First-principles data

According to HISS, the S(O) defect in HZO [Pc] (O site, CN = 2 Hf + 1 Zr, ⟨d⟩ = 2.11 Å, M = 1 μB (q = +1) and 0 μB (q = 0)) (remark: one charge is never the lowest (negative U); this method missed its lab check) has a charge-state transition level (+/0) referenced to the VBM of 2.03 eV and a donor ionization energy (+/0) of 4.46 eV.